Calculated properties

| formula | space group | method | number of electrons in occupied 4d states per Ag atom | centre of gravity of the occupied Ag 4d states with respect to the top of the valence band [eV] | number of electrons in occupied 3d states per Fe atom | centre of gravity of the occupied Fe 3d states with respect to the top of the valence band [eV] | number of electrons in occupied 2p states per F atom | centre of gravity of the occupied F 2p states with respect to the top of the valence band [eV] |
|---|---|---|---|---|---|---|---|---|
| NaAgFeF6 | P42nm | r²SCAN+U | 9.3 | -2.41 | 5.5 | -6.01 | 5.7 | -3.18 |